{"compound": "NO/Rh(111)", "method": "rev-vdW-DF2", "shortest interfacial N–Rh bond, adsorbate N to surface Rh [Å]": 2.02, "nitrogen–oxygen bond length in the adsorbate [Å]": 1.21}